DFT results

crystal; symmetry; system; functional; remark; result
rutile germania; -; vacancy-Al pair (Vac_O–Al_Ge), charge 0, spin 1/2, about C2v symmetry, nucleus: Ge with 5 O at 1.83 to 1.90 Å, with the most spin, mean of 2 alike; DD-PBE0 on HSE06 geometries; "this charge is never the stable one; the isotropic part lacks core polarization"; "a_iso(⁷³Ge) -213 MHz; uniaxial part (A∥ − A_iso)/2 of the Ge-73 hyperfine tensor -7.08 MHz"
Ta2N; P-31m; P trapped at a vacancy of N, the lowest of the inequivalent N sites, P next to 6 Ta, including the vacancy's formation, P taken from PH3 with release of H2, removed N referred to the pure element; RPBE on rescaled r2SCAN geometries; not checked against measurements; "energy of solution ΔE_sol (ZPE not included) 2.88 eV; solution energy with zero-point vibrational energy (ZPVE) evaluated at the r2SCAN level 2.74 eV"